Simulation summary

According to r2SCAN+rVV10, cesium dysprosium zinc telluride (CsDyZnTe3) (Cmcm) has a ΔH_f of -1.31 eV/atom.
At the r2SCAN+rVV10 level, BaCa3 (P63/mmc) shows a ΔH_f of -0.01 eV/atom.
At the DFT (r2SCAN) level, NbPd9Cd2 (P4/mmm) shows a ΔH_f of -0.35 eV/atom.
At the DFT (r2SCAN) level, the Zr-Mn-Ir compound Zr2MnIr3 (R-3m) shows a ΔH_f of -0.80 eV/atom.